Task: estimate the rev-vdW-DF2//r2SCAN+rVV10 result for clean Pd(111) (0.79 nm² supercell) (remark: r2SCAN+rVV10's magnetism here may be an artefact).
Answer: work function Φ 5.50 eV